Simulation summary

Task: estimate the r2SCAN meta-GGA result for the (010) NiPd2Te2 surface in Ibam, No. 72 (11.3 Å film).
Answer: vacuum work function 4.61 eV

Q: What does DFT-LDA give for the (101) Al5AgNi4 surface in P4/mmm, No. 123 (11.3 Å film)?
A: The vacuum work function is 4.35 eV.

Q: What does r2SCAN+D3(BJ)-ATM give for the (100) surface of Ca2Cu2Ga in Immm (4.2 Å film)?
A: The vacuum work function is 2.86 eV.

Task: estimate the GGA-PBEsol result for the (11-20) surface of FeCo3Ni3 in R3m (6.1 Å film).
Answer: vacuum work function 4.53 eV

Q: What does BLYP give for the (110) ordered Mg0.5Zn0.5Ag surface in Fm-3m, No. 225 (6.8 Å film)?
A: The vacuum work function is 3.87 eV.

Task: estimate the HSEsol result for the (001) surface of HfTa5Mo6 in Immm (20.4 Å film).
Answer: vacuum work function 4.88 eV

Task: estimate the DFT-LDA result for the (001) Bi2NiO6 surface in P42/mnm, No. 136 (19.5 Å film).
Answer: vacuum work function 5.35 eV

Task: estimate the GGA-PBEsol result for the (101) Sn4NiPd surface in P4/mmm, No. 123 (7.3 Å film).
Answer: vacuum work function 4.37 eV

Q: What does GGA-PBEsol give for the (010) surface of HfNb2IrO8 in Cmmm (10.2 Å film) (remark: doubtful: the run may have ended in a false, metastable or unconverged electronic or spin state)?
A: The vacuum work function is 4.61 eV.

Task: estimate the GGA-PBEsol result for the (11-20) AlGaBa surface in P-6m2, No. 187 (13.3 Å film).
Answer: vacuum work function 3.23 eV

Task: estimate the HSE06 hybrid DFT result for the (110) Ag2ScY3 surface in P4/mmm, No. 123 (10.1 Å film).
Answer: vacuum work function 3.08 eV

Task: estimate the mBEEF result for the (100) surface of HfTi2Al2 in P4/mbm (11.1 Å film).
Answer: vacuum work function 3.98 eV

Task: estimate the DFT-LDA result for the (11-20) AlGa2B2As5 surface in R3m, No. 160 (5.6 Å film).
Answer: vacuum work function 5.14 eV

Q: What does rMS-RPBEl give for the (110) surface of VTiSi4 in F222 (6.0 Å film)?
A: The vacuum work function is 4.15 eV.

Task: estimate the r2SCAN meta-GGA result for the (101) surface of Ca4Ga2N in I41/amd (9.3 Å film).
Answer: vacuum work function 2.30 eV

Task: estimate the r2SCAN meta-GGA result for the (10-10) Zn6Pt3Ba2 surface in P-62m, No. 189 (20.3 Å film).
Answer: vacuum work function 2.77 eV

Q: What does HSEsol give for the (110) GaZn2Ag8 surface in C2/m, No. 12 (7.8 Å film)?
A: The vacuum work function is 4.19 eV.

Task: estimate the HSE06 hybrid DFT result for the (110) ZnCuRhHf surface in F-43m, No. 216 (4.4 Å film).
Answer: vacuum work function 3.88 eV

Task: estimate the GGA-PBEsol result for the (110) Zn3Cu2Ta surface in P4/mmm, No. 123 (4.0 Å film).
Answer: vacuum work function 4.40 eV

Q: What does GGA-PBEsol give for a (001)-oriented film of Bi3In2Ca2 (about 10 Å thick ({0001} on the underlying hexagonal axes))?
A: The vacuum work function is 4.11 eV.

Task: estimate the DFT-LDA result for the (11-20) Mo3Ti2 surface in R-3m, No. 166 (11.0 Å film).
Answer: vacuum work function 4.98 eV

Q: What does HSE06 hybrid DFT give for the (001) Zn5Mn2 surface in C2/c, No. 15 (10.2 Å film) (remark: not the ground state)?
A: The vacuum work function is 3.74 eV.

Task: estimate the GGA-PBEsol result for the (11-20) ordered LiNbSe1.5S0.5 surface in P3m1, No. 156 (3.4 Å film) (remark: doubtful).
Answer: vacuum work function 4.65 eV

Q: What does DFT-LDA give for the (001) surface of TaIrSi in Pnma (3.6 Å film)?
A: The vacuum work function is 4.46 eV.

Task: estimate the r2SCAN meta-GGA result for the (001) Ni2Pt surface in I41/amd, No. 141 (16.5 Å film).
Answer: vacuum work function 5.22 eV

Task: estimate the HSE06 hybrid DFT result for the (110) Cu2Y3 surface in Cmmm, No. 65 (4.2 Å film).
Answer: vacuum work function 2.99 eV

Q: What does HISS give for a sheet of Ni5GaSe2 in I4/mmm (2 layers)?
A: The vacuum work function is 5.25 eV.

Q: What does GGA-PBEsol give for the (100) RuMg3 surface in I4/mmm, No. 139 (6.1 Å film) (remark: doubtful: the cell's symmetry or starting geometry may have kept it from a lower structure)?
A: The vacuum work function is 3.81 eV.

Task: estimate the GGA-PBEsol result for the (10-10) surface of ScPd6Sn2 in P-62m (6.5 Å film).
Answer: vacuum work function 4.67 eV

Task: estimate the DFT-LDA result for a (10-10)-oriented film of AlZr6As2 (about 13 Å thick (on the ordered crystal's own axes), with Hf for the outermost Zr).
Answer: vacuum work function 3.89 eV

Q: What does SOGGA give for a (10-10)-oriented film of CoKCl3 (about 12 Å thick (on the ordered crystal's own axes), with Cs for the outermost K)?
A: The vacuum work function is 4.10 eV.

Task: estimate the GGA-PBEsol result for the (0001) Ni3Nb surface in P63/mmc, No. 194 (8.5 Å film).
Answer: vacuum work function 4.93 eV